First-principles data

When M'-YTaO4 (P2/c) (-1% uniaxial strain along [001]) is calculated with PET-OMAD-S (machine-learned potential), the strain energy Es is 0.865 meV atom⁻¹ and the uniaxial tensile stress (negative in compression) is -2.296 GPa.
When PtNi3Ge4 (Pm) (+4.5% biaxial strain in the (001) plane) is calculated with r2SCAN (remark: doubtful: it includes the strain energy of another functional's geometry), the strain energy Es is 53.54 meV atom⁻¹.
When NbHfCN (R3m) (-0.5% [0001] uniaxial strain) is calculated with PET-MAD-S 1.6 (machine-learned potential), the strain energy Es is 0.292 meV atom⁻¹ and the uniaxial tensile stress (negative in compression) is -1.643 GPa.
When NaCuH2S2 (Pccm) (+1% biaxial strain in the (010) plane) is calculated with PET-OMat-S+D3(BJ) (machine-learned potential) (remark: doubtful: it relaxed to a cell whose proportions differ from the given one's by over 8%), the strain energy Es is 0.337 meV atom⁻¹ and the mean biaxial stress (tension positive) is 0.347 GPa.
When ScLiS2 (R-3m) ((0001) biaxial strain, ε = -1%) is calculated with PBE+D3(BJ)-ATM, the strain energy Es is 1.742 meV atom⁻¹ and the mean biaxial stress (tension positive) is -1.653 GPa.
When Pt3NiSi4 (Pm) ((001) biaxial strain, ε = +1.2%) is calculated with MACE-MPA-0 (machine-learned potential), the strain energy Es is 3.049 meV atom⁻¹ and the mean biaxial stress (tension positive) is 2.761 GPa.
When Al7Pt3 (Im-3m) ((110) biaxial strain, ε∥ = -3%, ε⊥ = 0) is calculated with LDA (remark: doubtful), the strain energy Es is 31.16 meV atom⁻¹.
When Al2CuAg (P-6m2) ((0001) biaxial strain, ε = -1.5%) is calculated with PET-MAD-S 1.6 (machine-learned potential), the strain energy Es is 3.779 meV atom⁻¹ and the mean biaxial stress (tension positive) is -2.790 GPa.